Computed values

DFT-PBEsol run on Ni3Ti-type TiPt₃, Hf replacing Ti (site 2 of 2), 1 of 8 replaced finished: density of states within about 0.4 eV of the Fermi level = 0.501 states/eV per atom
vdW-DF-cx run on Mg₂ScCu intermetallic in P4mm, Zn replacing Mg (4-fold site), x_Zn = 5% finished: density of states within about 0.4 eV of the Fermi level = 0.641 states/eV per atom
DFT-r2SCAN run on Ba₃Zn₂Sn₂ intermetallic in C2/m, neutral vacant Zn site, 28-atom simulation cell finished: density of states within about 0.4 eV of the Fermi level = 0.558 states/eV per atom
DFT-PBEsol run on Hf3V2W4 in Immm finished: density of states within about 0.4 eV of the Fermi level = 1.011 states/eV per atom, energy of mixing from Hf5W4 and V5W4 in the I4/mmm structure = 8.958 meV/atom
OFR2 run on TaRh₆Pt₅ intermetallic in Cmmm finished: density of states within about 0.4 eV of the Fermi level = 1.135 states/eV per atom
DFT-r2SCAN run on Ta₅Nb₇ intermetallic in Cmmm, neutral Nb on the Ta site (site 2 of 3), 24-atom simulation cell finished: density of states within about 0.4 eV of the Fermi level = 1.342 states/eV per atom
DFT-r2SCAN run on La₂FeIn₈ intermetallic in P4/mmm, Y replacing La, 1 of 8 replaced (remark: not the ground state) finished: density of states within about 0.4 eV of the Fermi level = 0.487 states/eV per atom, spin polarisation near the Fermi level = -12.81 %, net spin moment of the cell = 9.71 μB, largest spin moment on one atom = 2.629 μB
DFT-HSE06 run on Ag₄Zn₃ intermetallic in P6/mmm, Au replacing Ag (14-fold site), x_Au = 6.25% (remark: doubtful: the cells may differ in a second way, such as a distortion that only some of them made, so their differences needn't come from the stated change) finished: density of states within about 0.4 eV of the Fermi level = 0.281 states/eV per atom